Computed values

At the optB88-vdW//r2SCAN+rVV10 level, the reaction N-H* + WCl5 → N-WCl4* + HCl at a full inhibitor layer of acetylacetone (enol) (bound by Hacac + NH2* → C5H7O2* + NH3; 3.4 per nm²), less one molecule per cell, on amorphous Si$_{3}$N$_{4}$ with surface densities of 4.3 NH$_{2}$ and 4.3 NH per nm² (1.16 nm² supercell) (remark: not checked against measurements; its edge-sharing tetrahedra may be unusually reactive; one patch of a glass that a learned potential made; the slab has a lower form) shows a reaction energy to the fully separated products, referenced to the separated reactants of -0.50 eV.

At the ωB97M-V//ωB97X-D3(BJ) level, gaseous WCl(OH) (name: chloro(hydroxo)tungsten) (remark: a ground state's spin is unsure) shows an electronic energy difference E(quintet) − E(triplet) of 0.35 eV.

At the rev-vdW-DF2 level, C$_{2}$H$_{4}$_ads → 2 CH$_{2}$_ads on PtSi(011) (Si-term., b < a < c) (remark: not checked against measurements) shows a ΔE of reaction with adsorbates at infinite separation of 1.33 eV.

According to optB86b-vdW on r2SCAN geometries, Ag diffusion by exchange with a vacancy in Ir in No. 225 (on the Ir sublattice, in a pair with one Ir vacancy) (remark: the same calculation in r2SCAN missed its lab check on differences between solutes) has an intrinsic diffusion activation energy (equilibrium vacancies) of 4.08 eV and a Q at fixed vacancy concentration of 2.32 eV.

According to RPBE//rev-vdW-DF2, the reaction CH3NH2* → CH3NH* + H* on Ru(10-11) has an E$_{TS}$ − E$_{IS}$, with the adsorbed reactant as initial state of 1.07 eV and an E$_{TS}$ relative to the gas-phase reactant of 0.33 eV.

According to ωB97X-D3(BJ), gaseous SeF2⁻ (doublet, anion of: selenium difluoride) has a Se–F distance (center to ligand) of 1.951 Å and a F–Se–F interatomic angle of 180 degrees.

At the rev-vdW-DF2 level, WF$_{5}$* + AlH$_{3}$F* → WHF$_{5}$* + AlH$_{2}$F* on W(110) (remark: this method puts whole depositions too far uphill) shows a ΔE of reaction with adsorbates at infinite separation of 0.96 eV.

According to ωB97M-V//ωB97X-D3(BJ), removal of a neutral C$_{6}$H$_{6}$ fragment from Ru(C$_{6}$H$_{6}$)$_{2}$⁺ in vacuum to leave Ru(C$_{6}$H$_{6}$)⁺ (remark: not checked against measurements) has a dissociation energy at 0 K of 2.69 eV.

According to r²SCAN, the SnS-type SnTe monolayer (initially polar structure relaxed at +2% armchair strain and fixed zigzag cell length) (remark: not checked against measurements) has a lattice period along the armchair axis of 4.783 Å, an in-plane lattice constant along zigzag of 4.505 Å, a vertical distance between the topmost and bottommost atoms of 2.96 Å, an armchair-axis polar displacement δ of the metal atoms of 0.351 Å, a 2D in-plane polarisation of 301 pC/m and a Z$_{eff}$ per metal atom over its polar displacement of 5.8 e.

At the r2SCAN+rVV10 level, the etch step (*Ge)(*GeH)(*Si)Si(OH) + HF(g) + H2O(g) → (*Ge)(*GeH)(*Si)SiF + H2O(g) + H2O(g) (HF replacing OH, with H2O as the proton's relay) on Si$_{0.5}$Ge$_{0.5}$(100) surface with OH on the Si atom and H on the Ge atom of every dimer, on alternating sides of the dimer row (reacting Si initially bonded to O (1.66 Å), Si (2.36 Å), Ge (2.40 Å) and Ge (2.47 Å), breaking the 1.66 Å bond, cell area 1.22 nm²) (remark: its k-points omit Γ, so the gap may be too wide; one random arrangement of the alloy) shows a slab HOMO energy vs. vacuum before the reaction step of -4.73 eV, a LUMO level of the slab before the etch step (E$_{vac}$ = 0) of -3.24 eV, a highest occupied orbital energy ε$_{HOMO}$ of the slab relative to E$_{vac}$ (post-step, any volatile product removed) of -4.90 eV and an E$_{LUMO}$ of the reacted slab (E$_{vac}$ = 0, any gas product removed) of -3.41 eV.

According to harmonic transition-state theory on RPBE//rev-vdW-DF2, CH$_{3}$N(CH$_{2}$)CH$_{3}$(a) → N(CH$_{3}$)$_{2}$(a) + CH$_{2}$(a) at the Al-terminated Al$_{3}$Ta(110) surface has a log10 of the rate constant of the forward reaction in s⁻¹ at 200 °C of -1.3, a log10 of the rate constant of the forward reaction in s⁻¹ at 300 °C of 1.4, a log10 of the rate constant of the forward reaction in s⁻¹ at 400 °C of 3.3 and a log₁₀(k_−1/s⁻¹), reverse step, per site with θ = 1 for each reacting adsorbate, T = 300 °C of -3.2.

At the transition-state theory on HSE06-D3(BJ)//r2SCAN+rVV10 (no better than guessing on published processes) level, the initial uptake of bis(cyclopentadienyl)dihydridomolybdenum with no inhibitor on amorphous Si$_{3}$N$_{4}$ with 4.3 NH$_{2}$ and 4.3 NH per 100 Å² versus amorphous SiO$_{2}$ with 4.1 OH per 100 Å² (gas-phase precursor at a pressure of 10 Pa) (remark: r2SCAN+rVV10 missed its lab check on sticking probabilities; first steps on ideal surfaces, not a film's selectivity; one patch of a glass that a learned potential made; the slab has a lower form; this approach missed its lab check on selectivity; uptake on SiO2 may be too high) shows a log10 of the Si$_{3}$N$_{4}$/SiO$_{2}$ uptake rate ratio at 350 °C of -10.0.

At the HSE06 level, W$_\text{Si}$ in 4H-SiC (4H polytype, charge 0, spin 1, on the quasi-cubic site of Si, about C3v symmetry, nucleus: W with 4 C at 2.02 to 2.07 Å, part of the defect and with the most spin) shows a Voronoi spin population of the atom of 1.407 electrons, a s-projected spin magnetization within the atom's PAW sphere of 0.106 electrons, a d-orbital spin population in the atom's PAW sphere of 1.283 electrons and an atomic f spin population ρ$_{f}$ (PAW sphere) of -0.001 electrons.

According to HSE06, P-for-Sn substitution in a freestanding 1T-phase SnS$_{2}$ monolayer (remark: a lower bound, as the guest's own compounds aren't counted; not checked against measurements) has a neutral formation energy, Sn-rich, with P from black P of 2.27 eV and a neutral formation energy, S-rich, with P from black P of 0.91 eV.

At the r2SCAN+rVV10 level, the reaction Br(g) → Br(surface) on TiN(100) slab, initially bare, with Br surface coverage of 5.6 atoms per square nanometre (0.71 nm² surface cell) (remark: not checked against measurements) shows a mean energy change of the reaction on going from zero to this coverage of -3.45 eV.

According to ωB97X-D3(BJ), the transition state of the gas-phase ligand exchange Rh(hfac)(CO)2 + Al(CH3)3 → Rh(CH3)(CO)2 + Al(hfac)(CH3)2 (singlet path, step 1 of 2; hfac: hexafluoroacetylacetonate) has an imag. freq. (abs. value) of 109 cm⁻¹ and an overall charge on the first reactant's atoms by Hirshfeld (stockholder) partitioning of 0.25 e.

At the HSE06 on r2SCAN geometries level, an O atom (bonded to 2 In and 1 Zn; 2.02 Å from the defect) at interstitial H (charge +1; as a hydroxyl; nearest metals Zn at 2.4 Å, Zn at 2.4 Å, Zn at 2.4 Å, Ga at 2.4 Å and In at 2.7 Å) in InGaZnO$_{4}$ in a low-density amorphous state at 5.53 g/cm³ (remark: such values missed their lab check; a learned potential made the glass) shows a NQCC C_Q for ¹⁷O of 4.52 MHz.

At the r²SCAN level, CaNiGa$_{2}$ intermetallic in No. 63 (geometry optimized at the r²SCAN level, axis convention a < c < b) shows a Sharvin conductance per unit area through the (001) plane of 0.682 ×10¹⁵ S/m², a Sharvin conductance per unit area through the (100) plane of 0.610 ×10¹⁵ S/m², a Sharvin conductance per unit area through the (010) plane of 0.416 ×10¹⁵ S/m², a Sharvin conductance per unit area through the (110) plane of 0.596 ×10¹⁵ S/m², a Sharvin conductance per unit area through the (101) plane of 0.627 ×10¹⁵ S/m² and a Sharvin conductance per unit area through the (011) plane of 0.635 ×10¹⁵ S/m².

At the CCSD(T)//ωB97X-D3(BJ) level, electron-impact ion-pair formation of La⁺ and H⁻ from gas-phase LaH (remark: not checked against measurements; an atom's spin-orbit lowering may be too small) shows a thermochemical reaction threshold ΔE(0 K) of 7.57 eV.

According to ωB97M-V//ωB97X-D3(BJ) (ωB97X-V for some structures), the gas-phase oxidative addition Ru(PhEt) + HI → RuH(PhEt)I (PhEt: ethylbenzene) (remark: this method missed its lab check on activation energies) has a Δ‡H at 298 K (triplet PES, referenced to separated reactants) of -61.6 kJ/mol.

According to LDA, polar orthorhombic (Pca21) Hf0.5Zr0.5O2 with Sc on 6.25% of the cation sites and compensating vacancies on 1.56% of the O sites (clamped to the polar phase's (001) plane at -1% biaxial strain, in its own lowest orientation, one quasi-random Hf15Zr15Sc2O63 cell) (remark: not checked against measurements) has a smallest of the three pseudocubic lattice parameters of 4.946 Å, an intermediate pseudocubic lattice constant of 5.060 Å and a largest pseudocubic lattice parameter of 5.135 Å.

According to ωB97M-V/SMD//B3LYP-D4, the intermediate in the aqueous cleavage of the Si-O bond of SiH2(OH)-OSiH3 (a cluster model of hydrogen silsesquioxane) by F⁻ (3 further explicit waters, etchant at 1 mol/L, associative path; at this point: adduct) has a Wiberg bond index of the Si–O bond to the leaving group of 0.51, an IAO partial charge of the central Si of 1.40 e, an IAO charge on the leaving O of -1.02 e and a Wiberg bond index of the newly formed Si–F bond of 0.44.

According to ωB97M-V/SMD//B3LYP-D4, the aqueous-phase reaction H$_{2}$O + SiF(NH$_{2}$)$_{2}$(N(SiH$_{3}$)$_{2}$) → SiF(OH)(NH$_{2}$)$_{2}$ + SiH$_{3}$(NHSiH$_{3}$) (solutes in molecular (undissociated) form, 1 M in pure water, implicit solvation only) (remark: checked against only a few measurements) has a reaction Gibbs energy Δ$_{r}$G at 25 °C of -40.2 kJ/mol and an electronic reaction energy ΔE of -21.1 kJ/mol.

According to LAK on r2SCAN geometries, an In atom (bonded to 5 O; 2.62 Å from the defect) at an O vacancy holding two H (charge +2; as one H on metal and a hydroxyl; the missing O was bonded to 3 In; nearest metals In at 2.1 Å, In at 2.5 Å, Zn at 2.8 Å, In at 2.9 Å and Zn at 3.4 Å) in In-Ga-Zn oxide (amorphous, 4:2:3 metal atomic ratio) (remark: such values missed their lab check, which had only other elements; a learned potential made the glass) has a ¹¹⁵In NQCC (C_Q) of 237 MHz.

According to HSE06-D3(BJ)//r2SCAN+rVV10, the reaction O-Sn(NMe2)3* + NH3 → O-Sn(NH2)(NMe2)2* + HNMe2 (co-reactant's ligand exchange; following O-H* + Sn(NMe2)4 → O-Sn(NMe2)3* + HNMe2; the grafted Sn is bonded to one O of the surface) on α-cristobalite SiO$_{2}$(101) with single silanols (one OH per surface Si) at 4.9 per nm² (1.63 nm² surface cell) (remark: not checked against measurements) has a pre-reaction adsorption energy, negative when bound of -0.74 eV, a reaction energy with both reactants and products at infinite separation of 0.01 eV, an E(separated products, best site found) − E(separated reactants) of -0.07 eV, a reaction energy to the adsorbed product state, referenced to the separated reactants, before desorption of -0.74 eV and an E$_{des}$ (product) of 0.75 eV.

At the HSE06 on r2SCAN geometries level, a Zn atom (bonded to 4 O; 3.73 Å from the defect) at an O vacancy (charge 0; the missing O was bonded to 2 In and 2 Zn; nearest metals In at 1.5 Å, Zn at 1.9 Å, In at 2.6 Å, Zn at 3.0 Å and Zn at 3.0 Å) in a-InZnO (In:Zn = 1:2) (remark: such values missed their lab check; a learned potential made the glass) shows a zinc-67 quadrupolar coupling C_Q of 17.9 MHz.

According to LAK on r2SCAN geometries, an O atom (bonded to 1 In and 2 Ga at 1.83 to 2.06 Å) in In-Ga-Zn oxide (amorphous, 2:2:1 metal atomic ratio) (melt-quench model no. 4, without defects) (remark: such values missed their lab check; a learned potential made the glass) has a NQCC C_Q for ¹⁷O of 4.95 MHz.

According to r2SCAN+rVV10, a V_S+V_S pair on adjacent sites of one surface sublayer in unsupported monolayer 1T-HfS$_{2}$ (remark: depends on the cell's size; not checked against measurements) has a binding energy E$_{b}$ for neutral defects (positive = bound) of -0.23 eV.

According to HSE06, W$_\text{Ti}$ in rutile TiO$_{2}$ in No. 136 (remark: a further charge may be stable) has a highest stable charge q of 2 e and a lowest stable charge state of 0.00 e.

At the r²SCAN level, D022-TiGa3 in I4/mmm (remark: not checked against measurements) shows a Sharvin conductance per unit area through the (001) plane of 0.495 ×10¹⁵ S/m², a Sharvin conductance per unit area through the (100) plane of 0.547 ×10¹⁵ S/m², a Sharvin conductance per unit area through the (110) plane of 0.499 ×10¹⁵ S/m², a Sharvin conductance per unit area through the (101) plane of 0.548 ×10¹⁵ S/m², a Sharvin conductance per unit area through the (111) plane of 0.504 ×10¹⁵ S/m² and an orientation-averaged ballistic conductance per unit area of 0.524 ×10¹⁵ S/m².

At the r²SCAN level, the O$_\text{i}$-As$_\text{Ge}$ associate in diamond-cubic Ge (using measured cell parameters, net charge +1) (remark: such values missed their lab check; one k-point can split like atoms by about 0.3 eV) shows an initial-state Ge 2p core-level shift ΔE$_{B}$ with respect to the perfect crystal for the atom at 4.7 Å from the defect centre of 0.24 eV, an initial-state Ge 2p core-level shift ΔE$_{B}$ with respect to the perfect crystal for the atom at 4.8 Å from the defect centre of 0.24 eV, an initial-state Ge 2p core-level shift ΔE$_{B}$ with respect to the perfect crystal for the atom at 5.0 Å from the defect centre of 0.10 eV and an initial-state Ge 2p core-level shift ΔE$_{B}$ with respect to the perfect crystal for the atom at 5.3 Å from the defect centre of 0.16 eV.

According to harmonic transition-state theory on r2SCAN+rVV10//rev-vdW-DF2, the decomposition of surface-bound BOH to surface-bound OH and boron adatom on Mo(110) (remark: the same calculation in rev-vdW-DF2 missed its lab check on barriers) has a log10 of the rate constant of the forward reaction in s⁻¹ at 200 °C of -2.0, a log10 of the rate constant of the forward reaction in s⁻¹ at 300 °C of 0.4, a log10 of the rate constant of the forward reaction in s⁻¹ at 400 °C of 2.1 and a log₁₀(k_−1/s⁻¹), reverse step, per site with θ = 1 for each reacting adsorbate, T = 300 °C of 0.5.